Calculated properties

L10 NiFe (space group P4/mmm), (110) surface, 7.1 Å film | DFT-PBEsol | maximum local spin moment 2.969 Bohr magnetons
β-GaSe (space group P63/mmc), sheet, 2 layers | r2SCAN+D3(BJ) | directionally averaged hole effective mass (harmonic mean) 2.856 m₀
Be2GaTi3 (space group P-3m1, No. 164), (10-10) surface plane, slab thickness = 3.7 Å | PET-MAD-S 1.6 (machine-learned potential) | surface energy γ 2.29 J/m2
InBP2 (space group R3m, No. 160), (11-20) surface plane, slab thickness = 7.3 Å | DFT (r2SCAN) | valence band maximum below the vacuum level 5.17 eV
In2S3 (space group R-3m, No. 166), sheet, number of layers: 2 | revPBE+D3 | valence band maximum below the vacuum level 6.60 eV
IrCoAl2, (110) film, ca. 8 Å thick, outermost aluminum exchanged for germanium | DFT-PBEsol | DOS within ~0.2 eV of EF 0.521 states/eV per atom
Janus PtSSe (space group P3m1, No. 156), sheet, number of layers: 1 | DFT (r2SCAN) (remark: doubtful) | valence band maximum below the vacuum level 6.63 eV
L10 PdPt, (101) surface plane, slab thickness = 13.5 Å | r2SCAN+D3(BJ)-ATM | electron work function 5.49 eV
ZrPtGe2 (space group Pmn2_1, No. 31), neutral native Zr interstitial (Zr_i), 32-atom cell, chemical potentials of the pure elements | DFT-PBE (remark: doubtful: it includes the strain energy of another functional's geometry) | ΔEf 1.90 eV
zinc-blende CdS (space group F-43m), (110) surface, 6.2 Å film | DFT-PBEsol | surface energy γ 0.46 J/m2
ordered Sc2S1.5Se1.5, sheet | DFT-PBE | valence band maximum below the vacuum level 6.49 eV
hcp Zn (space group P6_3/mmc, No. 194) | DFT-PBEsol | DOS within ~0.4 eV of EF 0.213 states/eV per atom
TiSnS4 (space group Cm, No. 8), sheet, number of layers: 3 | PBE+D3(BJ) (remark: doubtful) | DOS within ~0.2 eV of EF 0.147 states/eV per atom
kesterite Cu2ZnSnS4, neutral Sn monovacancy (V_Sn), 32-atom cell, chemical potentials of the pure elements | DFT (LDA) | ΔEf 3.15 eV
ScNbN2Br2 (space group Pmm2, No. 25) | MACE-MPA-0+D3(BJ) (machine-learned potential) | formation energy from the elements -1.46 eV atom⁻¹
Ti2W3 (space group C2/m, No. 12) | DFT-PBEsol | volume 15.6 Å3/atom